First-principles data

B4 Re1 U1 (010) surface (Cmmm), 13.9 Å thick layer by HSEsol -> N(E) within ~0.2 eV of EF 0.340 states/eV per atom
Cu1 Ni2 S6 (C2/m) by HSE06+D3(BJ) -> calculated E_gap 0.00 eV
CaGa4O7 (C2/c), Pd substituting for Ga (site 1 of 2), 12.5% Pd by HSE -> calculated widest band gap in the vicinity of the Fermi level 2.630 eV, calculated HOMO-LUMO gap 2.630 eV, total magnetization of the cell 1 μ_B, maximum site-projected spin moment 0.529 μ_B
Cs2SnCl6 (P-3m1), (10-10) surface, 12.5 Å film by HSE -> calculated minimum vertical band gap 4.264 eV [expt.: bulk Cs2SnCl6 (vacancy-ordered double perovskite, Fm-3m): band gap 3.9 eV]
MgAu5Al (P4/mmm) by r²SCAN -> lattice parameter a 4.222 Å, c lattice constant 6.983 Å
BaMnPtO6 (P312) by r2SCAN+rVV10 -> maximum site-projected spin moment 2.378 μ_B
Ag2 In2 Sn1 (101) surface (P4/mbm), 7.6 Å thick layer by r²SCAN (remark: doubtful) -> N(E) within ~0.2 eV of EF 0.316 states/eV per atom
C1 O2 Rb1 (Pbam), neutral v_O center (site 1 of 2), 32-site supercell by HSE -> mean outward relaxation of the nearest neighbours around the defect -0.224 Å, largest host-atom relaxation distance 0.235 Å
Co1 Ge2 Ni1 Zr2 (Pmc2_1) by r²SCAN -> volume per atom 15.4 A^3/atom
CuAg3Bi2O8 (P-1) by SevenNet-0 (machine-learned potential) -> bulk elastic modulus 105 GPa
SrNiSiN (P4/nmm) by r²SCAN -> lattice parameter a 3.773 Å, c lattice constant 8.704 Å, density 5.051 g/cm3, mean nearest-neighbour (NN) spacing 2.075 Å, shortest interatomic distance 1.689 Å
Br1 Sb1 Te1 (P3m1) by optB86b-vdW -> volume per atom 32.9 A^3/atom